InGaZnO4 (amorphous), Zn atom (bonded to 4 O; 2.23 Å from the defect) at interstitial H (charge -1; as a hydroxyl; nearest metals Zn at 2.2 Å, Ga at 2.2 Å, Ga at 2.6 Å, Zn at 2.8 Å and In at 3.1 Å); LAK on r2SCAN geometries (remark: such values missed their lab check; a learned potential made the glass; metals trap two of the electrons, and in HSE06 such forms are almost never as stable as charge +1; includes a lasting rearrangement of the glass); ⁶⁷Zn quadrupole coupling C_Q (eQV_zz/h) 18.5 MHz